[rev-vdW-DF2] Hf_Co defect at a site 1.9 Å under the (0001) surface of ferromagnetically ordered Co (remark: this method missed its lab check on pure metals): Hf_Co defect formation energy (μ_Hf from solid Hf, μ_Co from ferromagnetic bulk Co) = -0.10 eV, E_segr from a like site at 4.0 Å depth to this site (negative if exothermic) = -0.08 eV
[rev-vdW-DF2] Al in place of one Cu atom 1.0 Å below the Al-terminated θ-CuAl2(001) surface (remark: run without spin, though it may be magnetic): Al height above the topmost atoms of the clean surface = -0.64 Å, Δr(Al) relative to the lattice site = 0.34 Å, distance from the Al atom to its nearest Al neighbor = 2.63 Å, shortest Al–Cu distance = 2.63 Å, q_Bader(Al) = 0.01 e, largest shift in a host atom's position = 0.28 Å